Calculated properties

Q: What does DD-PBE0 on HSE06 geometries give for gallium-site lithium complexed with gallium-site silicon in hexagonal gallium nitride (charge 0, spin 1/2, about Cs symmetry, nucleus: Ga with 4 N at 1.93 to 1.96 Å, 1.94 Å from the atom with the most spin, mean of 2 alike) (remark: the isotropic part lacks core polarization)?
A: The ⁶⁹Ga isotropic hyperfine coupling is -89.7 MHz and the ⁶⁹Ga anisotropic hyperfine parameter b (A∥ = a + 2b) is 0.70 MHz.

Q: What does PBEsol on HSE06 geometries give for gallium-site zinc complexed with lithium in an interstitial position in β-gallium oxide in C2/m, #12 (charge +1, spin 1/2, on the Ga site with 4 O at a mean 1.84 Å, about C1 symmetry, nucleus: Ga with 4 O at 1.82 to 1.89 Å, 3.24 Å from the atom with the most spin) (remark: the isotropic part lacks core polarization)?
A: The ⁶⁹Ga isotropic hyperfine coupling is -32.3 MHz and the ⁶⁹Ga anisotropic hyperfine parameter b (A∥ = a + 2b) is -0.95 MHz.